PET-OMat-S (machine-learned potential) gives PbMgZnSe3 in P3m1 a formation energy of -0.74 eV/atom.
rSCAN gives orthorhombic La$_{4}$HfZrO$_{10}$ in Amm2 an electron effective mass of 0.59 m_e.
r²SCANh predicts that InGa3Al4As8 in C2 (at 1.5 GPa) has a calculated smallest direct gap of 1.805 eV.
LAK gives Ta6AlGa in Amm2 (remark: doubtful: it includes the strain energy of another functional's geometry) a formation energy of -0.18 eV/atom.
PBEsol predicts that MgMn4Se2Te3 in I-4m2 (spins ferromagnetic) has a formation energy of -0.17 eV/atom.
HISS predicts that RuNi2Ga in P4/mmm (on the lattice of FeNi2Ga) has a calculated band gap of 0.00 eV.
r²SCAN+SOC gives Fe2CoNi in P4/mmm (on the lattice of Fe2NiPt) a density of states within about 0.2 eV of the Fermi level of 0.935 states/eV per atom, a largest spin moment on one atom of 2.963 μB and a largest orbital moment on one atom, in size of 0.088 μB.
MS-PBEl predicts that monoclinic PbSn$_{4}$MgSe$_{6}$ in P2/m has a volume of 26.9 Å³/atom.
r2SCAN predicts that orthorhombic Zn$_{4}$SSe$_{3}$ in Pmm2 has a hole mass (harmonic mean over directions) of 0.344 m_e, a shear modulus (Hill average) of 31.41 GPa, a Young's modulus (Hill average) of 81.70 GPa, a Poisson's ratio (Hill average) of 0.300 and a longitudinal speed of sound in a polycrystal of 4.680 km/s.
HSE06 predicts that anti-K2NiF4-type Ca$_{4}$As$_{2}$O (+1.5% biaxial strain in the (100) plane) has a calculated smallest direct gap of 2.185 eV, an energy relative to the unstrained cell of 4.240 meV/atom and a mean in-plane stress, positive in tension of 2.026 GPa.
TM gives monoclinic In$_{5}$BP$_{6}$ in C2/m a calculated band gap of 0.00 eV.
v2-sregTM predicts that hexagonal EuNi$_{5}$ in P6/mmm has a magnetic moment of 1.38 μB/atom.
r2SCAN gives Hg2SeTe in P-4m2 a density of 7.744 g/cm³ and a mean distance to the nearest neighbour of 2.740 Å.
LDA predicts that rhombohedral PbGe$_{3}$Te$_{4}$ in R3m has an onset of strong absorption (10 per μm) of 1.035 eV, a reflectance at 589 nm of 62.18 %, a refractive index at 589 nm of 5.204, an extinction coefficient at 589 nm of 4.068, a refractive index at 193 nm of 0.794 and an extinction coefficient at 193 nm of 1.607.
MS-B86bl predicts that tetragonal Cu$_{4}$Se$_{3}$ in I4$_{1}$/amd (remark: doubtful: it includes the strain energy of another functional's geometry) has a formation energy of 0.12 eV/atom.
r2SCAN gives orthorhombic Ni$_{2}$Cu$_{3}$ in Immm (+2% biaxial strain in the (100) plane, other dimensions held) a magnetic moment of 0.19 μB/atom.
WC gives hexagonal NiGaO$_{3}$ in P6$_{3}$/mmc (on the lattice of MnGaO3) a density of states within about 0.2 eV of the Fermi level of 0.277 states/eV per atom, a spin polarisation near the Fermi level of 99.68 % and a largest spin moment on one atom of 0.802 μB.
PBEsol predicts that K2TaRuO6 in Fm-3m (remark: not the ground state) has a density of states within about 0.2 eV of the Fermi level of 0.445 states/eV per atom, a spin polarisation near the Fermi level of 22.29 % and a largest spin moment on one atom of 0.829 μB.
r2SCAN predicts that orthorhombic Mn$_{3}$Fe$_{2}$Co$_{2}$ in Fmmm has a longest distance from Fe to its first shell of neighbours of 2.982 Å.
LDA predicts that triclinic C$_{12}$H$_{12}$Br$_{4}$CuN$_{2}$ in P-1 (on the lattice of C12H12Cl4CuN2) (remark: doubtful: a missing or small moment may come from starting with too little spin, or none) has a density of states within about 0.4 eV of the Fermi level of 0.082 states/eV per atom.
optPBE-vdW gives rhombohedral In$_{2}$Ga$_{3}$As$_{3}$Sb$_{2}$ in R3m a formation energy of -0.18 eV/atom.
PBEsol gives Pt2Ni3TiAl6 in Amm2 (+1.5% uniaxial strain along [100]) an energy relative to the unstrained cell of 1.216 meV/atom and a uniaxial stress, positive in tension of 1.782 GPa.
BEEF-vdW predicts that tetragonal Pb$_{2}$CaNAs in P4/mmm has a density of states within about 0.2 eV of the Fermi level of 0.378 states/eV per atom.
r²SCAN+D3(BJ) gives trigonal Bi$_{2}$S$_{2}$ICl in P3m1 a volume of 30.4 Å³/atom.
WC predicts that Hf2ZrTiN4 in C2/m (-2% uniaxial strain along [100]) has a density of states within about 0.2 eV of the Fermi level of 0.366 states/eV per atom.
r2SCAN predicts that FeCo5Al4 in P4/mmm (at 15 GPa) has a calculated band gap of 0.00 eV.
r2SCAN gives rhombohedral CdAl$_{2}$O$_{4}$ (cadmium aluminate) in R3m a formation energy of -2.65 eV/atom. When CdAl2O4 (cubic) is measured, the formation enthalpy is -1916.9 kJ/mol (298 K).
EAM (force field) gives PtCo3Pd in Imm2 a bulk modulus of 208 GPa.
TASK predicts that orthorhombic YAsTe in Pnma (+1.5% shear strain between [001] and [100]) has a calculated band gap of 0.00 eV.
PBEsol+DMFT gives orthorhombic TiC (titanium carbide) in Cmmm a largest lasting moment of a d shell in the paramagnet of 0.047 μB, a largest instantaneous moment of a d shell of 1.508 μB and a mass enhancement of the quasiparticles of 1.102.
HSEsol gives hexagonal MnCN$_{2}$ (manganese carbodiimide) in P-6m2 a magnetic moment of 0.00 μB/atom.
r2SCAN gives trigonal Ba$_{3}$ScMn$_{2}$O$_{9}$ in P-3m1 (remark: not the ground state) a density of states within about 0.4 eV of the Fermi level of 0.529 states/eV per atom, a spin polarisation near the Fermi level of -3.95 % and a largest spin moment on one atom of 2.719 μB.